DFT results

Task: estimate the HSE06 result for a Zr-for-Hf substitution (Zr_Hf) in monoclinic hafnia (P2₁/c, no. 14) (charge -1, spin 1/2, about C1 symmetry, nucleus: Hf with 7 O at 2.04 to 2.26 Å, 3.41 Å from the atom with the most spin) (remark: hardly checked against measurements for such a metal; the orbital term is left out, and may be large; the isotropic part lacks core polarization).
Answer: principal ¹⁷⁷Hf hyperfine value (smallest in size) 6.55 MHz, principal ¹⁷⁷Hf hyperfine value (middle in size) 6.92 MHz and principal ¹⁷⁷Hf hyperfine value (largest in size) 7.33 MHz